DFT results

Within GW (G0W0@r2SCAN), the (11-20) surface of KZnSb (P-6m2) (4.5 Å film) is found to have a calculated band gap of 2.70 eV.

Within mBJ, Cs2Sr4BiSbO10 (C2/m) is found to have a calculated band gap of 2.71 eV.